r2SCAN+rVV10 gives a shorted capacitor of wurtzite GaN (0001) between N-ended NbN(111) electrodes (8 cation planes thick, rock-salt NbN strained to fit the film, abrupt single-domain model) (remark: not checked against measurements) a P⊥(mid-film)/P⊥(bulk) of 99 %. ωB97M-V/SMD//B3LYP-D4 with 12 explicit outer waters predicts that the aqueous [Hg(C3H4N2)(H2O)5]²⁺ ion (octahedral, singlet, ligand bound by 1 ring N, protonated at ring N; ligand, in any protonation state: pyrazole) has a total IAO charge of the explicit outer hydration shell of 0.43 e. ωB97M(2)//PBE0-D3(BJ) predicts that the gas-phase reaction GaH2(iBu) → GaH + isobutane (remark: not checked against measurements) has a reaction enthalpy at 298 K of 46.5 kJ/mol. RPBE//rev-vdW-DF2 gives the reaction Ni(Cp)* + H* → Ni* + CpH* on Ni/Si-terminated NiSi(111) (remark: the saddle is only one stage's, and another may be higher; DFT didn't follow the whole path) an activation energy relative to the separately adsorbed reactants of 1.63 eV. PBEsol + Boltzmann transport with a constant mean free path gives YRh3C (space group Pm-3m) (r2SCAN structure) (remark: not checked against measurements) a [ρ(B) − ρ(0)]/ρ(0) (orbital, B ⊥ J, mean of three axes, Bλ = 100 T nm) of 1.1 %, a [ρ(B) − ρ(0)]/ρ(0) (orbital, B ⊥ J, mean of three axes, Bλ = 1000 T nm) of 56 %, a longitudinal orbital magnetoresistance Δρ/ρ at Bℓ = 100 T nm, averaged over three axes of 0.14 % and a longitudinal orbital magnetoresistance Δρ/ρ at Bℓ = 1000 T nm, averaged over three axes of 1.7 %. GGA-PBEsol gives C at the coincidence boundary between Mo (110) and Ru (0001) (interfacial solute density of one atom per 1.05 nm², 15:16 surface cells in coincidence at 24.7°, ruthenium layer strained by 3% and 0.9%) (remark: the same calculation in r2SCAN missed its lab check; an idealized interface, with no sites tried inside the Ru) a Rice-Wang change in work of separation per solute atom, solute on the Ru fracture surface (negative if embrittling) of -0.23 eV. ωB97M-V//ωB97X-D3(BJ) gives the gas-phase dissociation InH2(NEt2)⁺ → InH2 + NEt2⁺ (rearranged) (remark: not checked against measurements) an energy of dissociation at 0 K of 0.62 eV. scalar-relativistic LDA gives a single gas-phase pair of neutral Ga and Os atoms (lowest state found, E(AB) − E(A) − E(B)) (remark: not checked against measurements) a pair interaction energy at an interatomic distance of 0.35 Å of 8149.7 eV, a pair interaction energy at an interatomic distance of 0.4 Å of 5529.3 eV, a pair interaction energy at an interatomic distance of 0.45 Å of 3884.8 eV, a pair interaction energy at an interatomic distance of 0.5 Å of 2790.7 eV, a pair interaction energy at an interatomic distance of 0.6 Å of 1464.7 eV and a pair interaction energy at an interatomic distance of 0.7 Å of 797.6 eV.